{"compound": "hydroxylated α-cristobalite SiO₂(101) with 4.9 single silanols per nm²", "system": "reaction O-V(NEtMe)3* → O-V(NEtMe)(NMeCHMe)* + HNEtMe (hydrogen transfer between ligands; following O-H* + V(NEtMe)4 → O-V(NEtMe)3* + HNEtMe; the grafted V is bonded to one O of the surface), 1.63 nm² cell", "method": "r2SCAN+rVV10", "R(H-N) in the transition-state geometry, new bond [Å]": 1.32, "R(V-C) in the transition-state geometry, new bond [Å]": 2.22, "transition-state interatomic distance of the C–H bond broken in the reaction [Å]": 1.49, "transition-state interatomic distance of the V–N bond broken in the reaction [Å]": 2.02, "lower bound on the imaginary frequency of the transition state [cm^-1]": 1507}
{"compound": "bare GaN(101̄0) facet", "system": "reaction H2 → H* + H* (dissociative adsorption), 0.99 nm² cell", "method": "r2SCAN+rVV10", "R(H-N) in the transition-state geometry, new bond [Å]": 1.64, "R(H-Ga) in the transition-state geometry, new bond [Å]": 1.93, "R(H-H) in the transition-state geometry, bond broken [Å]": 0.86, "lower bound on the imaginary frequency of the transition state [cm^-1]": 403}
{"compound": "(0001) face of β-Si₃N₄ bearing 6.0 NH₂ and 6.0 NH per 100 Å²", "system": "reaction N-SiH2(NMe2)* + NH3 → N-SiH2(NH2)* + HNMe2 (co-reactant's ligand exchange; following N-H* + SiH2(NMe2)2 → N-SiH2(NMe2)* + HNMe2; the grafted Si is bonded to one NH of the surface), 1.50 nm² cell", "method": "r2SCAN+rVV10", "saddle-point distance R(H···N) of the bond formed in the reaction [Å]": 1.23, "saddle-point distance R(Si···N) of the bond formed in the reaction [Å]": 2.08, "saddle-point distance R(N···H) of the bond broken in the reaction [Å]": 1.37, "saddle-point distance R(Si···N) of the bond broken in the reaction [Å]": 1.89, "lower bound on the imaginary frequency of the transition state [cm^-1]": 1098}